Calculated properties

Q: What does PBEsol give for the band of the Si-H stretch of SiH bonded to three Si (one mode per cell) at the reacting site after the step H2O(g) → OH* + H* (at the two atoms of one dimer (bare Si and bare Si)) on bare Si(001)-2×1 (2.4 nm² surface cell) (remark: the product may have lower forms)?
A: The average length of the stretching bonds is 1.506 Å.

Task: estimate the rev-vdW-DF2 result for the band of the Si-N stretch of NH2 bonded to Si (mixed with the motion of the slab's own bonds; 3 modes per cell) at the reacting site before the step N-H* + Hf(NEtMe)4 → N-Hf(NEtMe)3* + HNEtMe on (0001)-oriented β-Si3N4 with 6.0 NH2 and 6.0 NH surface species per nm² (1.5 nm² surface cell).
Answer: average length of the stretching bonds 1.741 Å

Task: estimate the r2SCAN+rVV10 result for the band of the symmetric C-H stretch of CH3 bonded to O (2 modes per cell) at the reacting site after the step O-H* + SiPh(OMe)3 → O-SiPh(OMe)2* + MeOH on α-cristobalite SiO2(101) with a single-silanol density of 4.9 nm⁻² (1.6 nm² surface cell) (remark: the product may have lower forms).
Answer: average length of the stretching bonds 1.092 Å and k∥ (Cartesian, interatomic, along the bond) 30.1 eV/Å²

Task: estimate the PBEsol result for the band of the O-H stretch of OH bonded to two Al (the 2nd highest in wavenumber of 3 such; one mode per cell) on amorphous Al2O3 with a surface OH density of 7.2 nm⁻² (1.1 nm² surface cell) (remark: one small patch, and a learned potential made the glass).
Answer: average length of the stretching bonds 0.980 Å

Q: What does PBEsol give for the band of the symmetric C-H stretch of CH3 bonded to Si (one mode per cell) at the reacting site after the step SiH3CH3(g) → SiH2CH3* + H* (at two bonded surface atoms (bare Ge and bare Ge)) on Ge(110) with adsorbed H covering the rest of the surface (1.4 nm² surface cell) (remark: the product may have lower forms)?
A: The average length of the stretching bonds is 1.103 Å.